Formula	Symmetry	System	Theory	Remark	Result
(100) Ba2CdSb2 surface	Cmc2_1, No. 36	film thickness 7.3 Å	LDA	doubtful: it includes the strain energy of another functional's geometry	surface energy σ 0.74 J/m²
ilmenite-type MgGeO3	R-3, No. 148	Ru_Ge, 12.5% Ru-doped	PBEsol	-	total spin moment m_s of the cell 1.999 Bohr magnetons; maximum local spin moment 1.445 Bohr magnetons
Mg3CdHf4Pt6	Pm, No. 6	-	PET-MAD-S 1.6 (machine-learned potential)	-	V/N 18.7 A^3/atom
RbAg2PS2Se2	C2	neutral Se-on-S antisite, 32-atom cell	PBEsol	-	max. displacement of host atoms 0.128 Å
(110) HfAuCuIn surface	F-43m, No. 216	film thickness 6.9 Å	HSE06	doubtful: it includes the strain energy of another functional's geometry	surface energy σ 1.35 J/m²
Ca2FeN2	C2/m, No. 12	-	HSE06	not the ground state	net magnetization 0.60 μB per atom
(110) Ge2SbTe4 surface	C2/m, No. 12	film thickness 3.9 Å	r²SCAN	-	average nearest-neighbor distance 2.778 Å; slab thickness between the outermost nuclei 2.591 Å; closest atom–atom distance 2.728 Å
(100) CdHg2Zn2Se5 surface	I-4m2, No. 119	film thickness 6.3 Å	HSE06	-	ionization potential (IP) 5.90 eV
LaCuHf2N4	Cmcm, No. 63	-	PBEsol	-	V/N 12.4 A^3/atom
ZrNi5Al4	P4/mmm	(110) surface, 8.2 Å film	PBEsol	-	surface energy σ 1.77 J/m²
Nb3AsTe3	P6_3/m, No. 176	I_Te, site fraction 1/18	PBEsol	-	substitutional energy 0.30 eV
Sc2AsSe	P4/mmm, No. 123	-	WC	-	D(E) averaged from about 0.4 eV below to about 0.4 eV above E_F 0.396 states/eV per atom
(001) CaGa2Al surface	Pnma, No. 62	film thickness 16.7 Å	PBEsol	-	D(E) averaged from about 0.2 eV below to about 0.2 eV above E_F 0.292 states/eV per atom
MgHfRhGa	F-43m, No. 216	-	r²SCAN	-	D(E) averaged from about 0.4 eV below to about 0.4 eV above E_F 0.421 states/eV per atom
SnGe3Se3Te	Cm, No. 8	-	r²SCAN	-	V/N 26.0 A^3/atom
(100) SrHfIr2Al surface	I-4m2, No. 119	film thickness 8.5 Å	SevenNet-0 (machine-learned potential)	-	surface energy σ 1.14 J/m²
Nb2Co7	C2/m	(001) surface, 17.5 Å film	HSE06	-	maximum local spin moment 1.982 Bohr magnetons
Sc5Te3	P6_3/mcm, No. 193	Ti_Sc (5-fold site), site fraction 1/20	HSE06	-	D(E) averaged from about 0.4 eV below to about 0.4 eV above E_F 0.628 states/eV per atom
HfAgZn	P4/nmm, No. 129	-	SevenNet-0 (machine-learned potential)	doubtful: it relaxed to a cell whose proportions differ from the given one's by over 8%	wavenumber of the lowest-lying optical phonon at the Brillouin zone centre (negative if imaginary) 52.84 cm-1
Mg8Bi	I4/mmm, No. 139	-	r²SCAN	-	lattice parameter along the a axis 9.757 Å; lattice parameter c 4.429 Å; density 3.178 g/cm3; average nearest-neighbor distance 3.145 Å; closest atom–atom distance 3.114 Å
Li2RaGeTe2Se2	Fmm2, No. 42	-	HSE06	-	average distance between Te and its 3 nearest neighbours 2.725 Å
Ti3Ta2Ru4Co	P4mm, No. 99	-	r²SCAN	-	D(E) averaged from about 0.2 eV below to about 0.2 eV above E_F 0.892 states/eV per atom
(10-10) ZrPtSi surface	P6_3mc, No. 186	film thickness 7.3 Å	PBEsol	-	work function φ 4.96 eV
Ba3Sc2O7	I4/mmm, No. 139	-	LDA	doubtful: a missing or small moment may come from starting with too little spin, or none	D(E) averaged from about 0.4 eV below to about 0.4 eV above E_F 0.939 states/eV per atom
Mg3RhAg2	P-3m1, No. 164	Mg_Rh^0, 48-atom host supercell	r²SCAN	-	average outward relaxation of the first-neighbor shell around the defect 0.154 Å; max. displacement of host atoms 0.178 Å
Pt4PdCu7	P-3m1, No. 164	Mn_Cu (site 1 of 4), 14.3% Mn-doped	r2SCAN+SOC	-	D(E) averaged from about 0.4 eV below to about 0.4 eV above E_F 0.454 states/eV per atom; total spin moment m_s of the cell 4.388 Bohr magnetons; maximum local spin moment 3.875 Bohr magnetons; maximum magnitude of the site-projected orbital moment 0.010 Bohr magnetons
Ca2PtAu	Fm-3m, No. 225	Zr_Ca, site fraction 1/16	vdW-DF-cx	-	D(E) averaged from about 0.4 eV below to about 0.4 eV above E_F 0.478 states/eV per atom
(11-20) MgPb3S4 surface	R-3m, No. 166	film thickness 6.1 Å	r²SCAN	-	surface energy σ 0.57 J/m²
RbK2BiI6	R3, No. 146	-	r²SCAN	-	lattice parameter along the a axis 8.759 Å; lattice parameter c 22.67 Å
La2Ni2SbP	P-6m2, No. 187	Cu_Ni (next to 3 Sb), site fraction 1/8	WC	doubtful: it includes the strain energy of another functional's geometry	substitutional energy 0.26 eV
LaCoNi	P-6m2	neutral Co-on-La antisite, 24-atom cell	HSE06	-	D(E) averaged from about 0.4 eV below to about 0.4 eV above E_F 0.402 states/eV per atom; degree of spin polarisation around E_F -7.08 %; total spin moment m_s of the cell 18.8 Bohr magnetons; maximum local spin moment 2.151 Bohr magnetons
Ti2WNi	P4/mmm	(110) surface, 10.9 Å film	r²SCAN	-	average nearest-neighbor distance 2.580 Å; slab thickness between the outermost nuclei 8.724 Å; closest atom–atom distance 2.477 Å